RPBE//r²SCAN+rVV10 predicts that the reaction Ge2H6(g) + H* → GeH3* + GeH4(g) (exchange with a surface group; the molecule's Ge atom gives one of its own H atoms to the leaving group, and takes the surface's) at a surface Ge atom next to Si on H-covered Si(001)-2×1 (2.36 nm² cell) (remark: not checked against measurements) has a ΔE_ads before reaction (negative if bound) of 0.38 eV, an E_rxn (separated products vs. separated reactants) of -0.10 eV, a reaction energy from separated reactants to adsorbed products, before desorption of 0.09 eV and a desorption energy of the volatile product of -0.19 eV.